{"formula": "the product complex of the gas-phase ligand exchange Cu(acac)2 + Al(CH3)3 → Cu(acac)(CH3) + Al(acac)(CH3)2", "case": "doublet; acac: acetylacetonate", "xc": "ωB97X-D3(BJ)", "r_Cu–O (bond cleaved in the reaction) [angstrom]": 2.10, "copper-oxygen bond order from Mayer analysis for the bond that the reaction breaks": 0.25, "r_Al–C (bond cleaved in the reaction) [angstrom]": 4.56, "aluminum-carbon bond order from Mayer analysis for the bond that the reaction breaks": 0.00, "Cu-C internuclear distance for the bond formed in going from reactants to products [angstrom]": 1.95, "Mayer bond order of the new Cu–C bond made by the reaction": 1.02}